Task: estimate the DFT (r2SCAN) result for a neutral Au-on-Ga antisite in Y4AuGaO in P2_1/m, no. 11 (28-atom simulation cell).
Answer: mean outward shift of the defect site's first shell of neighbours -0.036 Å and largest shift of a host atom 0.083 Å

Task: estimate the DFT (r2SCAN) result for a neutral P monovacancy (site 1 of 4) in InGa2P2As in P3m1, no. 156 (36-atom simulation cell).
Answer: mean outward shift of the defect site's first shell of neighbours -0.087 Å and largest shift of a host atom 0.567 Å

Task: estimate the DFT (r2SCAN) result for a neutral B monovacancy (site 3 of 7) in B7P4AsSb2 in Cm, no. 8 (42-atom simulation cell).
Answer: mean outward shift of the defect site's first shell of neighbours -0.062 Å and largest shift of a host atom 0.395 Å

Q: What does DFT (r2SCAN) give for a neutral Y monovacancy in YSc4AlN6 in Pmm2, no. 25 (48-atom simulation cell)?
A: The mean outward shift of the defect site's first shell of neighbours is 0.063 Å and the largest shift of a host atom is 0.117 Å.

Task: estimate the DFT (r2SCAN) result for a neutral Mo-on-Ti antisite in TiTa3Mo4 in P4/mmm (32-atom cell).
Answer: mean outward shift of the defect site's first shell of neighbours -0.027 Å and largest shift of a host atom 0.028 Å

Q: What does DFT (r2SCAN) give for a neutral Ca monovacancy in CaPt3B in Pm, no. 6 (30-atom simulation cell)?
A: The mean outward shift of the defect site's first shell of neighbours is -0.203 Å and the largest shift of a host atom is 1.406 Å.

Q: What does DFT (r2SCAN) give for a neutral Au vacancy in NaAu3HfTe4 in P-43m (36-atom cell)?
A: The mean outward shift of the defect site's first shell of neighbours is -0.078 Å and the largest shift of a host atom is 0.111 Å.

Q: What does DFT (r2SCAN) give for a neutral Ga monovacancy (site 4 of 6) in InGa6As3Sb4 in Imm2, no. 44 (28-atom simulation cell)?
A: The mean outward shift of the defect site's first shell of neighbours is -0.080 Å and the largest shift of a host atom is 0.176 Å.

Q: What does DFT (r2SCAN) give for a neutral Mg monovacancy in Ca5Mg in P4/mmm, no. 123 (24-atom simulation cell)?
A: The mean outward shift of the defect site's first shell of neighbours is -0.039 Å and the largest shift of a host atom is 0.066 Å.

Task: estimate the DFT (r2SCAN) result for a neutral Sn vacancy in Ru2GeSn in P4/mmm (32-atom cell) (remark: doubtful: the result may have an error that comes from the set-up or the analysis).
Answer: mean outward shift of the defect site's first shell of neighbours -0.016 Å

Task: estimate the DFT (PBEsol) result for a neutral In monovacancy (site 1 of 3) in Sc2RhIn8 in P4/mmm, no. 123 (33-atom simulation cell).
Answer: mean outward shift of the defect site's first shell of neighbours -0.047 Å and largest shift of a host atom 0.146 Å

Q: What does DFT (r2SCAN) give for a neutral Ge monovacancy (site 1 of 5) in Ge5Si5C2 in P1, no. 1 (48-atom simulation cell)?
A: The mean outward shift of the defect site's first shell of neighbours is -0.493 Å and the largest shift of a host atom is 1.173 Å.

Q: What does DFT (r2SCAN) give for a neutral Cd monovacancy in rock salt cadmium oxide (32-atom simulation cell)?
A: The mean outward shift of the defect site's first shell of neighbours is 0.166 Å and the largest shift of a host atom is 0.166 Å.

Q: What does DFT (r2SCAN) give for a neutral Ge monovacancy in half-Heusler NbIrGe (48-atom simulation cell)?
A: The mean outward shift of the defect site's first shell of neighbours is 0.008 Å and the largest shift of a host atom is 0.048 Å.

Task: estimate the DFT (r2SCAN) result for a neutral Te-on-Pd antisite (6-fold site) in MgPd7As2Te2 in I4/mmm, no. 139 (24-atom simulation cell).
Answer: mean outward shift of the defect site's first shell of neighbours 0.107 Å and largest shift of a host atom 0.500 Å

Q: What does DFT (r2SCAN) give for a neutral Sb vacancy in AuSn3Sb2 in I4/mmm (30-atom cell)?
A: The mean outward shift of the defect site's first shell of neighbours is 0.035 Å and the largest shift of a host atom is 0.206 Å.

Q: What does DFT (r2SCAN) give for a neutral Y monovacancy in Y2ZrInO in P4/mmm, no. 123 (30-atom simulation cell)?
A: The mean outward shift of the defect site's first shell of neighbours is 0.038 Å and the largest shift of a host atom is 0.163 Å.

Task: estimate the DFT (r2SCAN) result for a neutral Pd monovacancy in RbKPdBr4 in Pmmm, no. 47 (28-atom simulation cell).
Answer: mean outward shift of the defect site's first shell of neighbours -0.103 Å and largest shift of a host atom 0.309 Å

Task: estimate the DFT (r2SCAN) result for a neutral Ni vacancy (site 1 of 3) in CoNi3Cu2Al6 in Amm2 (24-atom cell).
Answer: mean outward shift of the defect site's first shell of neighbours -0.019 Å and largest shift of a host atom 0.044 Å

Q: What does DFT (PBEsol) give for a neutral Fe monovacancy in MoFe4 in I4/m, no. 87 (25-atom simulation cell)?
A: The mean outward shift of the defect site's first shell of neighbours is -0.021 Å and the largest shift of a host atom is 0.069 Å.

Task: estimate the DFT (r2SCAN) result for a neutral Sr monovacancy in Li4SrBi2 in R-3m, no. 166 (49-atom simulation cell).
Answer: mean outward shift of the defect site's first shell of neighbours -0.444 Å and largest shift of a host atom 1.160 Å

Q: What does DFT (r2SCAN) give for a neutral N monovacancy (next to 2 Hf and 4 Ti) in HfTi4MoN6 in C2/m, no. 12 (36-atom simulation cell)?
A: The mean outward shift of the defect site's first shell of neighbours is 0.054 Å and the largest shift of a host atom is 0.107 Å.

Q: What does DFT (r2SCAN) give for a neutral O vacancy (site 4 of 4) in Pb2HfTiO6 in Cm (30-atom cell)?
A: The mean outward shift of the defect site's first shell of neighbours is 0.048 Å and the largest shift of a host atom is 0.188 Å.

Q: What does DFT (r2SCAN) give for a neutral Pb-on-Sn antisite in PbSnSeTe in P2/m, no. 10 (32-atom simulation cell)?
A: The mean outward shift of the defect site's first shell of neighbours is 0.029 Å and the largest shift of a host atom is 0.161 Å.

Task: estimate the DFT (r2SCAN) result for a neutral Co vacancy in MnRuCoSi in F-43m (32-atom cell) (remark: doubtful).
Answer: mean outward shift of the defect site's first shell of neighbours -0.061 Å and largest shift of a host atom 0.103 Å

Task: estimate the DFT (r2SCAN) result for a neutral O vacancy (next to 4 Zn) in MgCd2Zn2O5 in I-4m2 (50-atom cell).
Answer: mean outward shift of the defect site's first shell of neighbours -0.190 Å and largest shift of a host atom 0.191 Å

Task: estimate the DFT (r2SCAN) result for a neutral Rh-on-Al antisite in RhPtAl2 in Cmmm, no. 65 (32-atom simulation cell).
Answer: mean outward shift of the defect site's first shell of neighbours 0.006 Å and largest shift of a host atom 0.192 Å

Q: What does rVV10 give for a neutral Se-on-vanadium antisite in MoVSe4 in Pmma, no. 51 (24-atom simulation cell)?
A: The mean outward shift of the defect site's first shell of neighbours is 0.173 Å and the largest shift of a host atom is 0.233 Å.

Q: What does DFT (r2SCAN) give for a neutral Au-on-Ag antisite (site 3 of 7) in Au3Ag7In2 in P3m1, no. 156 (48-atom simulation cell)?
A: The mean outward shift of the defect site's first shell of neighbours is 0.000 Å and the largest shift of a host atom is 0.013 Å.

Q: What does DFT (r2SCAN) give for a neutral In monovacancy in InGa2AlSb4 in I-4, no. 82 (32-atom simulation cell)?
A: The mean outward shift of the defect site's first shell of neighbours is -0.269 Å and the largest shift of a host atom is 0.283 Å.

Task: estimate the DFT (PBEsol) result for a neutral Si-on-Ge antisite (next to 1 Ge, 2 Si and 1 Sn) in SnGe2Si13 in Cm (32-atom cell).
Answer: mean outward shift of the defect site's first shell of neighbours -0.033 Å and largest shift of a host atom 0.042 Å

Task: estimate the DFT (r2SCAN) result for a neutral Co monovacancy in SrCo2Zn3 in P6/mmm, no. 191 (36-atom simulation cell).
Answer: mean outward shift of the defect site's first shell of neighbours -0.028 Å and largest shift of a host atom 0.180 Å